| Compound | System | Functional | Remark | Result |
|---|---|---|---|---|
| amorphous WO3 with 4.1 OH per nm² (a model of tungsten's native oxide) | reaction O-H* + MoOCl4 → O-MoCl4(OH)*, 1.46 nm² cell, gas at 10 Pa | transition-state theory on ωB97M-V//r2SCAN+rVV10 | r2SCAN+rVV10 missed its lab check on sticking probabilities; one patch of a glass that a learned potential made; other bonds change too; the product can fall back, so it assumes a further step that takes 1 s; the saddle may be that of another motion; with estimated vibrations | log10 of the site-normalised net rate (s⁻¹) at 150 °C, parallel reactions not considered -14.7; log10 of the site-normalised net rate (s⁻¹) at 250 °C, parallel reactions not considered -14.6; log10 of the site-normalised net rate (s⁻¹) at 350 °C, parallel reactions not considered -14.6; log10 of the site-normalised net rate (s⁻¹) at 450 °C, parallel reactions not considered -14.5 |
| amorphous Al2O3 with a surface F density of 7.2 nm⁻² | reaction MoF6 → MoF5* + F*, 1.11 nm² supercell, gas pressure 10 Pa | transition-state theory on ωB97M-V//r2SCAN+rVV10 | r2SCAN+rVV10 missed its lab check on sticking probabilities; a lower, reacted state exists; includes a rearrangement of the surface; one patch of a glass that a learned potential made; the product can fall back, so it assumes a further step that takes 1 s; the slab has a lower form | log10 of the site-normalised net rate (s⁻¹) at 150 °C, parallel reactions not considered 1.2; log10 of the site-normalised net rate (s⁻¹) at 250 °C, parallel reactions not considered 1.2; log10 of the site-normalised net rate (s⁻¹) at 350 °C, parallel reactions not considered 1.2; log10 of the site-normalised net rate (s⁻¹) at 450 °C, parallel reactions not considered 1.0 |
| bare Ru(0001) | reaction [C6H17N2Si]* + RuCp2 → C5H5* + [C6H17N2Si]Ru(C5H5)* (RuCp2 = bis(cyclopentadienyl)ruthenium) at a full inhibitor layer of bis(dimethylamino)dimethylsilane (bound by SiMe2(NMe2)2 → SiC6H17N2* + ½ H2; 1.9 per nm²), less one molecule per cell,, 1.57 nm² cell, gas at 10 Pa | transition-state theory on rev-vdW-DF2//r2SCAN+rVV10 | not checked against measurements; from a constrained structure, not a true saddle; the product can fall back, so it assumes a further step that takes 1 s; with estimated vibrations | log10 of the site-normalised net rate (s⁻¹) at 150 °C, parallel reactions not considered -14.8; log10 of the site-normalised net rate (s⁻¹) at 250 °C, parallel reactions not considered -14.6; log10 of the site-normalised net rate (s⁻¹) at 350 °C, parallel reactions not considered -14.4 |
| native oxide of molybdenum, modeled as amorphous MoO3 with 4.1 OH per nm² | reaction O-H* + MoCl5 → O-MoCl4* + HCl at a full inhibitor layer of ethanol (bound by EtOH + OH* → C2H5O* + H2O; 3.4 per nm²), less one molecule per cell,, 1.46 nm² supercell, gas pressure 10 Pa | transition-state theory on HSE06-D3(BJ)//r2SCAN+rVV10 | not checked against measurements; a structure isn't fully relaxed; from a constrained structure, not a true saddle; its electronic state is in doubt; one patch of a glass that a learned potential made; the separated products may be too high; the top may be a constrained point on the way into the layer; with estimated vibrations | log10 of the site-normalised net rate (s⁻¹) at 250 °C, parallel reactions not considered 4.1; log10 of the site-normalised net rate (s⁻¹) at 400 °C, parallel reactions not considered 3.6; log10 of the site-normalised net rate (s⁻¹) at 550 °C, parallel reactions not considered 2.9 |
| hydroxylated monoclinic ZrO2(-111), with 4.5 bridging OH per nm², carrying the product of O-H* + Ru(tmm)(CO)3 → O-Ru(CO)3(tmm·H)* | reaction Ru(CO)3(tmm·H)* + H2 → RuH(CO)3* + tmm·H2, 1.33 nm² supercell, gas pressure 10 Pa | transition-state theory on optB88-vdW//r2SCAN+rVV10 | not checked against measurements; with estimated vibrations | log10 of the site-normalised net rate (s⁻¹) at 150 °C, parallel reactions not considered -10.9; log10 of the site-normalised net rate (s⁻¹) at 250 °C, parallel reactions not considered -8.4; log10 of the site-normalised net rate (s⁻¹) at 350 °C, parallel reactions not considered -6.6; log10 of the site-normalised net rate (s⁻¹) at 450 °C, parallel reactions not considered -5.4 |
| amorphous TiO2 with 4.1×10¹⁴ OH/cm² | reaction O-H* + HfCl4 → O-HfCl3* + HCl at a full inhibitor layer of acetylacetone (enol) (bound by Hacac + OH* → C5H7O2* + H2O; 2.0 per nm²), less one molecule per cell,, 1.46 nm² supercell, gas pressure 10 Pa | transition-state theory on HSE06-D3(BJ)//r2SCAN+rVV10 | not checked against measurements; one patch of a glass that a learned potential made; with estimated vibrations | log10 of the site-normalised net rate (s⁻¹) at 150 °C, parallel reactions not considered 3.1; log10 of the site-normalised net rate (s⁻¹) at 250 °C, parallel reactions not considered 4.1; log10 of the site-normalised net rate (s⁻¹) at 350 °C, parallel reactions not considered 4.1 |
| amorphous SiO2 with 4.1×10¹⁴ OH/cm² | reaction MoOF4 → MoOF3* + F* at a full inhibitor layer of (dimethylamino)trimethylsilane (bound by SiMe3(NMe2) + H* → SiC3H9* + C2H7N; 2.8 per nm²), 1.45 nm² supercell, gas pressure 10 Pa | transition-state theory on ωB97M-V//r2SCAN+rVV10 | not checked against measurements; a product has no bond to the surface, and might desorb; an unconfirmed saddle; one patch of a glass that a learned potential made; the product can fall back, so it assumes a further step that takes 1 s; the slab has a lower form; with estimated vibrations | log10 of the site-normalised net rate (s⁻¹) at 250 °C, parallel reactions not considered -7.6; log10 of the site-normalised net rate (s⁻¹) at 400 °C, parallel reactions not considered -8.9; log10 of the site-normalised net rate (s⁻¹) at 550 °C, parallel reactions not considered -9.8 |
| disordered RuO2 layer on Ru(0001), with 3.8 OH per nm² (a model of ruthenium's native oxide) | reaction O-H* + Hf(NMe2)4 → O-Hf(NMe2)3* + HNMe2 (Hf(NMe2)4 = tetrakis(dimethylamido)hafnium) at a full inhibitor layer of aniline (bound by aniline + OH* → C6H6N* + H2O; 3.8 per nm²), less one molecule per cell,, 1.57 nm² cell, gas at 10 Pa | transition-state theory on optB88-vdW//r2SCAN+rVV10 | not checked against measurements; from a constrained structure, not a true saddle; its electronic state is in doubt; one patch of a glass that a learned potential made; the top may be a constrained point on the way into the layer; with estimated vibrations | log10 of the site-normalised net rate (s⁻¹) at 150 °C, parallel reactions not considered 1.1; log10 of the site-normalised net rate (s⁻¹) at 250 °C, parallel reactions not considered -0.1; log10 of the site-normalised net rate (s⁻¹) at 350 °C, parallel reactions not considered -0.9 |
| amorphous HfO2 with 6.7×10¹⁴ OH/cm² | reaction Ru(tmm)(CO)3 → Ru(tmm)(CO)2* + CO (Ru(tmm)(CO)3 = tricarbonyl(trimethylenemethane)ruthenium) at a full inhibitor layer of butanethiol (bound by BuSH + OH* → C4H9S* + H2O; 3.3 per nm²), 1.19 nm² supercell, gas pressure 10 Pa | transition-state theory on ωB97M-V//r2SCAN+rVV10 | not checked against measurements; a structure isn't fully relaxed; from a constrained structure, not a true saddle; one patch of a glass that a learned potential made; the final products' energy is unknown; with estimated vibrations | log10 of the site-normalised net rate (s⁻¹) at 150 °C, parallel reactions not considered -36.8; log10 of the site-normalised net rate (s⁻¹) at 250 °C, parallel reactions not considered -29.9; log10 of the site-normalised net rate (s⁻¹) at 350 °C, parallel reactions not considered -25.1 |
| (0001) surface of wurtzite CoO bearing 5.7 bridging OH groups per square nanometre, representing cobalt native oxide | reaction Ru(EtCp)2 → C14H17Ru* + H* (by C-H scission; Ru(EtCp)2 = bis(ethylcyclopentadienyl)ruthenium) at a full inhibitor layer of butanethiol (bound by BuSH + OH* → C4H9S* + H2O; 5.7 per nm²), less one molecule per cell,, 1.40 nm² supercell, gas pressure 10 Pa | transition-state theory on rev-vdW-DF2//r2SCAN+rVV10 | not checked against measurements; from a constrained structure, not a true saddle; the final products' energy is unknown; this method nearly closes the oxide's gap; with estimated vibrations | log10 of the site-normalised net rate (s⁻¹) at 150 °C, parallel reactions not considered -34.0; log10 of the site-normalised net rate (s⁻¹) at 250 °C, parallel reactions not considered -27.8; log10 of the site-normalised net rate (s⁻¹) at 350 °C, parallel reactions not considered -23.5 |
| bare Mo(110) surface | reaction MoCl5 → MoCl4* + Cl* at a full inhibitor layer of N,N-dimethylaniline (bound by PhNMe2 → C8H10N* + ½ H2; 2.0 per nm²), 1.54 nm² supercell, gas pressure 10 Pa | transition-state theory on optB88-vdW//r2SCAN+rVV10 | not checked against measurements; the product can fall back, so it assumes a further step that takes 1 s; with estimated vibrations | log10 of the site-normalised net rate (s⁻¹) at 250 °C, parallel reactions not considered -1.3; log10 of the site-normalised net rate (s⁻¹) at 400 °C, parallel reactions not considered -1.0; log10 of the site-normalised net rate (s⁻¹) at 550 °C, parallel reactions not considered -0.9 |
| clean C54-TiSi2(001) | reaction [C4H9O3P]H* + MoCl5 → [C4H9O3P]MoCl4* + HCl at a full inhibitor layer of butylphosphonic acid (bound by BuPO3H2 → PC4H10O3* + H*; 3.8 per nm²), 1.57 nm² supercell, gas pressure 10 Pa | transition-state theory on rev-vdW-DF2//r2SCAN+rVV10 | not checked against measurements; each molecule is taken to wait as the bound ion; from a constrained structure, not a true saddle; the adsorbed precursor is ionized, so this holds only at about one per cell; the constraint may raise the top; the products lie above the transition state; the separated products may be too high; the slab has a lower form; with estimated vibrations | log10 of the site-normalised net rate (s⁻¹) at 250 °C, parallel reactions not considered -2.9; log10 of the site-normalised net rate (s⁻¹) at 400 °C, parallel reactions not considered -1.2; log10 of the site-normalised net rate (s⁻¹) at 550 °C, parallel reactions not considered -1.4 |
| bare W(110) surface | reaction HfCl4 → HfCl4* (between the inhibitors) at a full inhibitor layer of butyl(dimethylamino)dimethylsilane (bound by SiMe2(nBu)(NMe2) → SiC8H20N* + ½ H2; 2.0 per nm²), less one molecule per cell,, 1.48 nm² supercell, gas pressure 10 Pa | transition-state theory on r2SCAN+rVV10 | not checked against measurements; from a constrained structure, not a true saddle; the top may be a constrained point on the way into the layer; with estimated vibrations | log10 of the site-normalised net rate (s⁻¹) at 150 °C, parallel reactions not considered 4.0; log10 of the site-normalised net rate (s⁻¹) at 250 °C, parallel reactions not considered 3.4; log10 of the site-normalised net rate (s⁻¹) at 350 °C, parallel reactions not considered 2.9 |
| clean TiN(100) surface | reaction Ru(dmbd)(CO)3 → Ru(CO)3* + dmbd* (Ru(dmbd)(CO)3 = tricarbonyl(2,3-dimethylbutadiene)ruthenium), 1.16 nm² supercell, gas pressure 10 Pa | transition-state theory on rev-vdW-DF2//r2SCAN+rVV10 | this method missed its lab check on sticking probabilities; crowded by its periodic images; from a constrained structure, not a true saddle; with estimated vibrations | log10 of the site-normalised net rate (s⁻¹) at 150 °C, parallel reactions not considered 2.3; log10 of the site-normalised net rate (s⁻¹) at 250 °C, parallel reactions not considered 1.2; log10 of the site-normalised net rate (s⁻¹) at 350 °C, parallel reactions not considered 0.5; log10 of the site-normalised net rate (s⁻¹) at 450 °C, parallel reactions not considered -0.1 |
| amorphous Ta2O5 with 4.7×10¹⁴ OH/cm² | reaction Hf(OiPr)4 → Hf(OiPr)3* + OiPr* (Hf(OiPr)4 = tetraisopropoxohafnium), 1.27 nm² supercell, gas pressure 10 Pa | transition-state theory on r2SCAN+rVV10 | this method missed its lab check on sticking probabilities; crowded by its periodic images; one patch of a glass that a learned potential made; the adsorbed molecule has a nearly broken bond; the product can fall back, so it assumes a further step that takes 1 s; the saddle may be that of another motion; the slab has a lower form; with estimated vibrations | log10 of the site-normalised net rate (s⁻¹) at 150 °C, parallel reactions not considered 2.8; log10 of the site-normalised net rate (s⁻¹) at 250 °C, parallel reactions not considered 3.9; log10 of the site-normalised net rate (s⁻¹) at 350 °C, parallel reactions not considered 3.7; log10 of the site-normalised net rate (s⁻¹) at 450 °C, parallel reactions not considered 2.8 |
| Si(100)-(2×1), with one H on each dimer atom | reaction Si-H* + EtOH → Si-OEt* + H2 (EtOH = ethanol), 1.18 nm² cell, gas at 10 Pa | transition-state theory on HSE06-D3(BJ)//r2SCAN+rVV10 | r2SCAN+rVV10 missed its lab check on sticking probabilities; with estimated vibrations | log10 of the site-normalised net rate (s⁻¹) at 150 °C, parallel reactions not considered -12.5; log10 of the site-normalised net rate (s⁻¹) at 250 °C, parallel reactions not considered -10.0; log10 of the site-normalised net rate (s⁻¹) at 350 °C, parallel reactions not considered -8.3; log10 of the site-normalised net rate (s⁻¹) at 450 °C, parallel reactions not considered -7.0 |
| β-Si3N4(0001) slab carrying 6.0 OH and 6.0 NH surface groups per nm² | reaction Mo(cht)(CO)3 → Mo(cht)(CO)2* + CO (Mo(cht)(CO)3 = tricarbonyl(cycloheptatriene)molybdenum), 1.50 nm² supercell, gas pressure 10 Pa | transition-state theory on ωB97M-V//r2SCAN+rVV10 | r2SCAN+rVV10 missed its lab check on sticking probabilities; a higher saddle may lie on the way; the slab has a lower form | log10 of the site-normalised net rate (s⁻¹) at 150 °C, parallel reactions not considered -9.7; log10 of the site-normalised net rate (s⁻¹) at 250 °C, parallel reactions not considered -8.2; log10 of the site-normalised net rate (s⁻¹) at 350 °C, parallel reactions not considered -7.1; log10 of the site-normalised net rate (s⁻¹) at 450 °C, parallel reactions not considered -6.3 |
| bare Co(0001) surface | reaction Hf(NMe2)4 → Hf(NMe2)3* + NMe2* (Hf(NMe2)4 = tetrakis(dimethylamido)hafnium) at a full inhibitor layer of ethanol (bound by EtOH → C2H5O* + ½ H2; 5.4 per nm²), less one molecule per cell,, 1.47 nm² supercell, gas pressure 10 Pa | transition-state theory on optB88-vdW//r2SCAN+rVV10 | not checked against measurements; an unconfirmed saddle; the product can fall back, so it assumes a further step that takes 1 s; the reference layer relaxed to a lower form; with estimated vibrations | log10 of the site-normalised net rate (s⁻¹) at 150 °C, parallel reactions not considered -32.9; log10 of the site-normalised net rate (s⁻¹) at 250 °C, parallel reactions not considered -30.1; log10 of the site-normalised net rate (s⁻¹) at 350 °C, parallel reactions not considered -28.2 |
| amorphous InGaZnO4 with 6.9×10¹⁴ OH/cm² | reaction [C4H9S]* + Ru(tmm)(CO)3 → [C4H9S]Ru(tmm)(CO)2* + CO (Ru(tmm)(CO)3 = tricarbonyl(trimethylenemethane)ruthenium) at a full inhibitor layer of butanethiol (bound by BuSH + OH* → C4H9S* + H2O; 5.2 per nm²), less one molecule per cell,, 1.16 nm² supercell, gas pressure 10 Pa | transition-state theory on r2SCAN+rVV10 | not checked against measurements; an unconfirmed saddle; one patch of a glass that a learned potential made; the separated products may be too high; the slab has a lower form; with estimated vibrations | log10 of the site-normalised net rate (s⁻¹) at 150 °C, parallel reactions not considered -21.3; log10 of the site-normalised net rate (s⁻¹) at 250 °C, parallel reactions not considered -17.4; log10 of the site-normalised net rate (s⁻¹) at 350 °C, parallel reactions not considered -14.7 |
| bare Cu(100) surface | reaction SiMe3(NMe2) → SiMe3* + NMe2* (SiMe3(NMe2) = (dimethylamino)trimethylsilane), 1.01 nm² supercell, gas pressure 10 Pa | transition-state theory on rev-vdW-DF2//r2SCAN+rVV10 | this method missed its lab check on sticking probabilities; a lower path may exist; the product can fall back, so it assumes a further step that takes 1 s; with estimated vibrations | log10 of the site-normalised net rate (s⁻¹) at 150 °C, parallel reactions not considered -12.6; log10 of the site-normalised net rate (s⁻¹) at 250 °C, parallel reactions not considered -11.1; log10 of the site-normalised net rate (s⁻¹) at 350 °C, parallel reactions not considered -11.7; log10 of the site-normalised net rate (s⁻¹) at 450 °C, parallel reactions not considered -12.1 |